Computed values

| compound | space group | method | result |
|---|---|---|---|
| Ho2Fe3Al(11-23) surface | R-3m, rhombohedral | r²SCAN | surface energy 1.6 J/m2 |
| ErCrF6 | Fm-3m, cubic | r²SCAN | energy of formation -3.8 eV/atom |
| Cu3Mo2O9(001) surface | Pnma, orthorhombic | r²SCAN | surface energy 0.4 J/m2 |
| Mn4SnSb3 | P-6m2, hexagonal | r²SCAN | largest atomic moment 3.88 μB; magnetisation 0.98 T; size of the spin polarisation at Fermi level 12 %; lead of parallel spins over the best other order 21 meV per magnetic atom |